PBE+D3(BJ) gives cubic perovskite caesium lead chloride (remark: doubtful: it includes the strain energy of another functional's geometry) a formation enthalpy of -1.65 eV per atom.
DFT (PBE) gives Pd2BiAsBr2 (space group P21) a formation enthalpy of -0.23 eV per atom.
DFT (PBEsol) gives orthorhombic Mg2CdAsP (space group Pmm2) (superlattice with 1/1 periodicity) a formation enthalpy of -0.37 eV per atom.
PET-MAD-S 1.6 (machine-learned potential) predicts that monoclinic Al3Ga3P2As2Sb2 (space group Pc) (superlattice with 2/2 periodicity) has a formation enthalpy of -0.43 eV per atom.
PET-OMat-S (machine-learned potential) predicts that SrNaIn2 (space group Fm-3m) has a formation enthalpy of -0.27 eV per atom.
PW91 gives tetragonal AlB2P2As (space group I-4m2) (remark: doubtful: it includes the strain energy of another functional's geometry) a formation enthalpy of -0.20 eV per atom.
DFT (PBE) gives trigonal MnNiSTe (space group P3m1) (remark: doubtful) a formation enthalpy of -0.22 eV per atom.
SevenNet-l3i5 (machine-learned potential) gives Mg2LiAu (space group Fm-3m) (1 + 1 superlattice) a formation enthalpy of -0.47 eV per atom.
PET-OMat-S+D3(BJ) (machine-learned potential) gives a 2D sheet of Sb2SeTe2 a formation enthalpy of -0.09 eV per atom.
r2SCAN meta-GGA predicts that Nb6InPt (space group P-4m2) (2 + 2 superlattice) has a formation enthalpy of -0.27 eV per atom.
DFT (PBEsol) predicts that trigonal NaLiAl2S4 (space group P3m1) (superlattice with 2/2 periodicity) (remark: doubtful: it includes the strain energy of another functional's geometry) has a formation enthalpy of -1.04 eV per atom.
r2SCAN meta-GGA predicts that trigonal In2AlBN4 (space group P3m1) (superlattice with 2/2 periodicity) (remark: doubtful: it includes the strain energy of another functional's geometry) has a formation enthalpy of -0.28 eV per atom.
r²SCAN+rVV10 gives a sheet of CdCl2 (remark: doubtful: it includes the strain energy of another functional's geometry) a formation enthalpy of -1.34 eV per atom.
DFT (PBEsol) gives cubic perovskite barium metagermanate a formation enthalpy of -2.22 eV per atom.
PET-OMat-S (machine-learned potential) gives tetragonal CsSnClIBr (space group P4/mmm) (superlattice with 1/1 periodicity) a formation enthalpy of -1.34 eV per atom.
MS2 gives monoclinic TaWGeSi3 (space group Cm) (remark: doubtful: it includes the strain energy of another functional's geometry) a formation enthalpy of -0.22 eV per atom.